## SrNb2O4 (space group P21/c)
r²SCAN results
theoretical least direct gap: 1.65 eV

## monoclinic IrBi8O15 (space group Cm, monoclinic)
r²SCAN results
density: 9.22 g/cm³
cohesive energy: 4.00 eV/atom
states at Fermi level: 0.136 per eV per atom

## trigonal ZrGaScZnN4 (space group P3m1, trigonal)
AFQMC on cohesion (with the RPA's size correction) results
cohesive energy by AFQMC: 5.48 eV per atom
share of the cohesive energy that comes from correlation: 43 %

## GeB2Se5 (space group I41/a)
r2SCAN+rVV10 results
volume: 27.0 Å³/atom

## In2MoO6 (space group P42/mnm)
AFQMC on the volume (with the RPA's size correction) results
bulk modulus by AFQMC: 183 GPa
volume by AFQMC: 12.23 Å³ per atom
correction by AFQMC to the volume: -0.6 %

## rhombohedral Fe3Ag4KF14 (space group R-3m, rhombohedral)
r²SCAN results
remark: the magnetic order is undecided
net magnetic moment: 0.23 μB/atom

## triclinic Y2MoO7 (space group P-1, triclinic)
r2SCAN+rVV10 results
theoretical band gap: 2.75 eV

## orthorhombic VSr3Sb3 (space group Cmce, orthorhombic)
r²SCAN results
remark: the magnetic order is undecided
net magnetic moment: 0.00 μB/atom

## triclinic RuAg4O5 (space group P-1, triclinic)
HSE results
volume: 14.4 Å³/atom

## BiCuTiO4 (space group Cmme)
r2SCAN+rVV10 results
density: 7.02 g/cm³
cohesive energy: 5.26 eV/atom

## ZnSc2S4 (space group Imma)
r²SCAN results
formation energy: -1.71 eV/atom

## Ni4Pd3Cu (space group P4mm), (113) surface
r²SCAN results
surface energy: 1.77 J/m2

## trigonal Co3Fe2Ge (space group P-3m1, trigonal), (0001) slab
r²SCAN results
surface energy: 2.17 J/m2

## tetragonal FeMnNiZnSm2Ba2O10 (space group P-4m2, tetragonal)
r2SCANh results
remark: 4f levels left out
theoretical band gap: 2.46 eV

## orthorhombic MoBr2F2 (space group Cmce, orthorhombic)
r2SCAN+U+rVV10 results
bulk modulus: 21 GPa

## triclinic Sn2Zn2O5 (space group P-1, triclinic), no spin
r2SCAN+U+rVV10 results
density: 6.26 g/cm³